r²SCAN predicts that AlOSc₃(110) surface [Pm3̄m, no. 221] has an E_vac − EF of 2.82 eV.
r2SCAN+D4 gives 1T-S₂V(0001) surface [P3̄m1, no. 164] an E_vac − EF of 5.74 eV.
r²SCAN gives Co₃NiTa₂(202̄5) surface [R3̄m, no. 166] an E_vac − EF of 4.20 eV.
GGA-PBEsol gives GaTiV(112̄0) surface [P6₃/mmc, no. 194] an E_vac − EF of 4.72 eV.
r²SCAN predicts that AsCoNi(120) surface [Amm2, no. 38] has an E_vac − EF of 4.62 eV.
r²SCAN gives the (100) surface of Mn3Fe [Immm] an E_vac − EF of 3.82 eV.
r²SCAN gives B₂MnMoNb(100) surface [P4/mbm, no. 127] an E_vac − EF of 4.10 eV.
r2SCAN+D4 gives ordered LiHg₀.₅Cd₀.₅Bi(100) surface [P2₁/m, no. 11] an E_vac − EF of 3.84 eV.
r²SCAN predicts that AlW₄(310) surface [I4/m, no. 87] has an E_vac − EF of 4.89 eV.
r²SCAN predicts that FeGe₂Mn₅(112) surface [P4̄m2, no. 115] has an E_vac − EF of 4.43 eV.
r²SCAN gives the (101) surface of CoRhAs [Pnma] an E_vac − EF of 4.70 eV.
r²SCAN predicts that In₃Na(111) surface [Pm3̄m, no. 221] has an E_vac − EF of 3.50 eV.